{"compound": "Mg12S10TeSe", "space_group": "C2", "method": "r²SCAN", "ΔE_mix vs. C222 Mg6S5Se and C222 Mg6S5Te [meV atom⁻¹]": 1.123}